{"formula": "Hf3S2Se3Te", "sg": "Cm", "case": "sheet, 2 layers", "xc": "optB86b-vdW", "ionization potential [eV]": 5.19}
{"formula": "FeB4", "sg": "#58", "xc": "DFT-PBEsol", "elastic Debye temperature [K]": 1117}
{"formula": "K2CaSn2S4", "sg": "C2/m", "case": "(010) surface, 4.0 Å film", "xc": "DFT-PBEsol", "calculated smallest direct gap [eV]": 1.520}
{"formula": "SrCo3Ge2", "sg": "#191", "case": "As(Ge) center, 1 in 12", "xc": "DFT-r2SCAN", "density of states within about 0.4 eV of the Fermi level [states/eV per atom]": 0.702}
{"formula": "Zr5NbC6", "sg": "C2/m", "xc": "rev-vdW-DF2", "density of states within about 0.4 eV of the Fermi level [states/eV per atom]": 0.224}
{"formula": "Rb2AgVSe4", "sg": "Fddd", "case": "(100) surface, 4.4 Å film", "xc": "r2SCAN+rVV10", "electron affinity [eV]": 3.91}
{"formula": "Fe3PtNi4", "sg": "#47", "case": "Ni(Fe)^× center (site 3 of 3), 32-atom cell, from the pure elements", "xc": "DFT-r2SCAN", "formation energy [eV]": 0.03}
{"formula": "Ag3La2GaO6", "sg": "#12", "xc": "SevenNet-0 (machine-learned potential)", "formation energy [eV per atom]": -1.82}
{"formula": "Rb2PtH6 (1 1 0) surface", "sg": "#225", "case": "6.0 Å film", "xc": "TPSS", "electron affinity [eV]": 1.04}
{"formula": "BaCoTe2O8 (1 0 0) surface", "sg": "#12", "case": "12.7 Å film", "xc": "HISS", "remark": "doubtful: it includes the strain energy of another functional's geometry", "surface energy [J/m²]": 0.96}
{"formula": "In3Se4 (0 1 0) surface", "sg": "#12", "case": "9.9 Å film", "xc": "DFT (LDA)", "remark": "doubtful: a missing or small moment may come from starting with too little spin, or none", "density of states within about 0.2 eV of the Fermi level [states/eV per atom]": 0.120}
{"formula": "Hf2V3Fe", "sg": "R-3m", "case": "Ta substituting for Hf, 1 in 8", "xc": "DFT-r2SCAN", "density of states within about 0.4 eV of the Fermi level [states/eV per atom]": 0.885}
{"formula": "Ti3Sn", "sg": "#221", "case": "Mn(Ti) center, 1 in 24", "xc": "BEEF-vdW", "remark": "doubtful: it includes the strain energy of another functional's geometry", "substitution energy [eV]": 0.65}
{"formula": "AlNbO4 (0 0 1) surface", "sg": "#13", "case": "4.9 Å film", "xc": "DFT-r2SCAN", "electron affinity [eV]": 4.12}
{"formula": "Y2MnAuC", "sg": "#123", "case": "N(C) center, 1 in 6", "xc": "SOGGA", "remark": "doubtful: it includes the strain energy of another functional's geometry", "substitution energy [eV]": -2.55}
{"formula": "NaAuC2 (1 1 0) surface", "sg": "#123", "case": "13.1 Å film", "xc": "DFT (LDA)", "electron affinity [eV]": 4.61}
{"formula": "IrRh", "sg": "R-3m", "case": "Cu substituting for Ir, 1 in 16", "xc": "DFT-PBEsol", "remark": "doubtful", "substitution energy [eV]": 0.22}
{"formula": "In3N2As", "sg": "Cm", "case": "neutral N vacancy (site 4 of 4), 36-atom cell", "xc": "HSE12", "density of states within about 0.4 eV of the Fermi level [states/eV per atom]": 0.088}
{"formula": "LaLuCr2CSi2", "sg": "#63", "xc": "DFT-r2SCAN", "volume [Å³ per atom]": 16.9}
{"formula": "Zr2NiS4", "sg": "Cm", "case": "(010) surface, 9.1 Å film", "xc": "SG4", "remark": "doubtful: it includes the strain energy of another functional's geometry", "surface energy [J/m²]": 1.00}
{"formula": "Sr2Ru2As2N", "sg": "#12", "xc": "DFT-r2SCAN", "lattice constant a [Å]": 11.50, "lattice constant b [Å]": 4.020, "lattice constant c [Å]": 7.214}
{"formula": "IrRh2Al3", "sg": "P4/mmm", "case": "neutral Ir vacancy, 24-atom cell", "xc": "LAK", "density of states within about 0.4 eV of the Fermi level [states/eV per atom]": 0.273}
{"formula": "GeSiC3", "sg": "#8", "case": "V(Ge)^× center (site 2 of 2), 50-atom cell, from the pure elements", "xc": "r2SCAN+SOC", "remark": "doubtful: it includes the strain energy of another functional's geometry", "formation energy [eV]": 0.20}
{"formula": "Ag6SnSb", "sg": "P4/mmm", "xc": "rMS-RPBEl", "density of states within about 0.4 eV of the Fermi level [states/eV per atom]": 0.278}
{"formula": "SrAgSi", "sg": "#194", "case": "Ag(Si)^× center, 24-atom cell, from the pure elements", "xc": "DFT-HSE06", "remark": "doubtful: it includes the strain energy of another functional's geometry", "formation energy [eV]": 0.10}
{"formula": "Zr4MoIn3", "sg": "P4/mmm", "xc": "DFT-r2SCAN", "density of states within about 0.4 eV of the Fermi level [states/eV per atom]": 0.608}
{"formula": "Na3AgAl2B2S8", "sg": "#5", "xc": "DFT-HSE06", "onset of strong absorption (10 per μm) [eV]": 4.491, "reflectance at 589 nm [%]": 15.77, "refractive index at 589 nm": 2.317, "extinction coefficient at 589 nm": 0.000, "refractive index at 193 nm": 3.060, "extinction coefficient at 193 nm": 1.428}
{"formula": "SnGeSeTe (11-20) surface", "sg": "#160", "case": "4.2 Å film", "xc": "DFT-r2SCAN", "mean distance to the nearest neighbour [Å]": 2.676, "distance between the film's outermost nuclei [Å]": 2.002, "shortest distance between two atoms [Å]": 2.598}
{"formula": "Ti3Mo5", "sg": "Im-3m", "xc": "DFT-HSE06", "calculated band gap [eV]": 0.00}
{"formula": "Mg3Sn5O8", "sg": "#35", "case": "nanosheet, 1 layer", "xc": "r2SCAN+rVV10", "remark": "doubtful", "electron affinity [eV]": 2.90}
{"formula": "PtSi3P2", "sg": "#1", "xc": "DFT-r2SCAN", "calculated widest gap near the Fermi level [eV]": 0.707, "calculated gap between filled and empty levels [eV]": 0.707}
{"formula": "Zn3InAlSe6", "sg": "#146", "case": "V(Se)^× center (next to 1 Al, 1 In and 1 Zn), 33-atom cell, from the pure elements", "xc": "PET-OMat-S+D3(BJ) (machine-learned potential)", "formation energy [eV]": 2.46}